Computed values

| Crystal | Symmetry | System | Functional | Remark | Result |
|---|---|---|---|---|---|
| ZrPd2Zn | Pmmn | - | r²SCAN | - | unscreened plasma energy of free electrons 4.19 eV; least unscreened plasma energy over polarisations 4.00 eV; lowest plasmon 13.11 eV; sunlight absorbed by an opaque piece 45 %; daylight through a 10 nm film 23 %; width of hyperbolic range 0.00 eV |
| Gd3NbO7 | No. 7 | - | r²SCAN | - | mean Bader basin volume (Gd) 14.9 Å³; mean Bader basin volume (Nb) 9.6 Å³; mean Bader basin volume (O) 14.4 Å³ |
| CsCaPdF6 | No. 74 | - | HSE06 | - | sizes of the largest moments within atomic spheres (Pd) 0.61 μB |
| Sr2ZnAl3 | Cm | - | r²SCAN | - | plasma frequency 3.30 eV; rms Fermi velocity 5.40 ×10⁵ m/s; resistivity times mean free path 25.3 ×10⁻¹⁶ Ω m²; lowest plasma frequency 2.90 eV; highest plasma frequency 3.97 eV; resistivity times mean free path along best axis 18.5 ×10⁻¹⁶ Ω m² |
| Ag2Cr3TaS8 | No. 10 | - | HSE06 | - | calculated band gap 1.38 eV |
| BiSc(PO4)2 | No. 164 | - | r2SCAN shifted to the HSE06 gap | - | onset of direct absorption at 1 per μm 5.24 eV; calculated onset above band gap 0.08 eV; onset of direct absorption at 10 per μm 5.45 eV; direct absorption at 589 nm 0.00 per μm; efficiency of an ideal solar cell 0.5 μm thick by direct absorption 0.0 % |
| Rb2Ga2Te3 | No. 12 | - | r2SCAN+rVV10 | - | energy above hull 0.0 meV/atom; cohesive energy 3.02 eV/atom; density 4.57 g/cm³; formation energy with spin-orbit coupling -0.838 eV/atom |
| Zr3I2Br4 | No. 156 | - | r2SCAN+rVV10 shifted to the HSE06 gap | - | refractive index at 589 nm (across c) 4.80; refractive index at 589 nm (along c) 2.45 |
| C24H18N4O6PdS2 | No. 2 | - | r2SCAN+rVV10 | - | energy above hull 277 meV/atom; cohesive energy 5.15 eV/atom; density 1.77 g/cm³ |
| Rb2KMoO4 | No. 5 | - | r2SCAN+U | - | mean electron mass 0.91 m_e |
| Cs2TlCrCl6 | No. 225 | - | r2SCAN+U+rVV10 | - | mean Bader basin volume (Cs) 39.4 Å³; mean Bader basin volume (Tl) 27.4 Å³; mean Bader basin volume (Cr) 9.1 Å³; mean Bader basin volume (Cl) 31.2 Å³ |
| C7H5Br2NS | No. 14 | - | r2SCAN+rVV10 | - | mean Bader basin volume (C) 10.1 Å³; mean Bader basin volume (H) 5.5 Å³; mean Bader basin volume (N) 13.5 Å³; mean Bader basin volume (S) 31.4 Å³; mean Bader basin volume (Br) 35.1 Å³ |
| Mg2Ag5 | C2/c | - | r²SCAN | metallic, and in good metals electrons carry most of the heat | bulk over shear modulus 3.18; longitudinal sound speed 3.88 km/s; transverse sound speed 1.83 km/s; mean sound speed 2.06 km/s; Debye temperature 235 K; minimum lattice thermal conductivity 0.62 W/(m K) |
| PbNb(PO4)2 | No. 12 | - | r²SCAN | - | volume 13.9 Å³/atom |
| TiAs2 | No. 12 | - | r²SCAN | - | energy of formation -0.65 eV/atom |
| NaBiSiS4 | P21/c | - | r²SCAN | - | mean Bader basin volume (Na) 10.7 Å³; mean Bader basin volume (Bi) 22.6 Å³; mean Bader basin volume (Si) 5.5 Å³; mean Bader basin volume (S) 32.9 Å³ |
| Ba2In3GaAl4 | P-4m2 | - | r²SCAN | - | mean Bader basin volume (Ba) 27.8 Å³; mean Bader basin volume (In) 32.4 Å³; mean Bader basin volume (Ga) 26.9 Å³; mean Bader basin volume (Al) 19.6 Å³ |
| CaIn4 | No. 12 | - | r²SCAN | - | states at the Fermi level per eV per atom of its element (Ca 3d) 0.22; states at the Fermi level per eV per atom of its element (In 5s) 0.075; states at the Fermi level per eV per atom of its element (In 5p) 0.19 |
| Au2CuIn | No. 119 | - | r²SCAN | - | quadrupole coupling size (In) 19.2 MHz; highest NQR line (In) 3.19 MHz |
| Zr6RhP2 | No. 189 | - | r²SCAN | - | field gradient Vzz (Rh) 17.8 ×10²¹ V/m²; field gradient's asymmetry (Rh) 0.00; field gradient Vzz (P) -0.20 ×10²¹ V/m²; field gradient's asymmetry (P) 0.00 |
| Pd6Au3Ga | P21/m | - | r²SCAN | - | mean Bader charge (Pd) -0.07 e; mean Bader charge (Au) -0.12 e; mean Bader charge (Ga) 0.74 e |
| Hf5Ru4In | No. 123 | - | r²SCAN | - | mean Bader charge (Hf) 1.45 e; mean Bader charge (Ru) -1.61 e; mean Bader charge (In) -0.83 e |
| Cu3(TeO3)2I2 | No. 12 | - | r2SCAN+rVV10 | - | nearest neighbours (Te–O) 1.85 Å; nearest neighbours (Cu–O) 1.91 Å; nearest neighbours (Cu–I) 2.64 Å |
| Ca7Cd3N2 | No. 65 | - | r²SCAN | - | mean Bader basin volume (Ca) 15.7 Å³; mean Bader basin volume (Cd) 48.0 Å³; mean Bader basin volume (N) 21.0 Å³ |
| Ag2RuF6 | No. 128 | - | r2SCAN shifted to the HSE06 gap | - | refractive index at 589 nm (across c) 1.77; refractive index at 589 nm (along c) 1.81 |
| Mn4O7 | No. 2 | - | HSE06 | - | calculated least direct gap 1.20 eV |
| Co3Mn3Sb2O16 | No. 1 | 121Sb Mössbauer spectrum | r²SCAN | - | mean isomer shift against InSb 7.06 mm/s |
| Sr3Ni4In4 | No. 217 | - | r²SCAN | - | interband ε2 (3 eV) 8.5; interband ε2 (5 eV) 4.6 |
| La2Al3Ge | No. 166 | - | r²SCAN | - | states at the Fermi level per eV per atom of its element (La 5d) 0.70; states at the Fermi level per eV per atom of its element (La 4f) 0.10; states at the Fermi level per eV per atom of its element (Al 3p) 0.19; states at the Fermi level per eV per atom of its element (Ge 4s) 0.067; states at the Fermi level per eV per atom of its element (Ge 4p) 0.19 |
| C26H10F2N4S2 | No. 2 | - | r2SCAN+rVV10 | - | field gradient Vzz (S) 18.8 ×10²¹ V/m²; field gradient's asymmetry (S) 0.94; quadrupole coupling size (S) 31.5 MHz; highest NQR line (S) 17.9 MHz; field gradient Vzz (F) 27.5 ×10²¹ V/m²; field gradient's asymmetry (F) 0.21 |
| La4FeSb2Se10 | No. 57 | - | r2SCAN+rVV10 | - | hole mass (along c) 0.91 m_e; hole mass (along b) 11 m_e |
| Co4Ir5 | No. 139 | - | r²SCAN | - | resistivity times mean free path along worst axis 15.2 ×10⁻¹⁶ Ω m² |